Simulation summary

compound & space group & method & calculated bandgap [eV] \\
\hline
FeGaF₅ & Immm, no. 71 & HSE06 hybrid DFT & 3.78 \\
K₃CdIn₃Br₈ & R-3m, no. 166 & r2SCAN+rVV10 & 2.93 \\
RbKTe₂ & P-62m, no. 189 & HSE06 hybrid DFT & 1.17 \\
FeCo₃ & Immm, no. 71 & r2SCAN meta-GGA & 0.00 \\